Computed values

Task: estimate the r2SCAN result for a neutral sulfur vacancy (next to 2 Cu and 2 Zr) in a sheet of Cu2ZrS3 (36 atoms per supercell) (remark: doubtful).
Answer: ionization potential 5.4 eV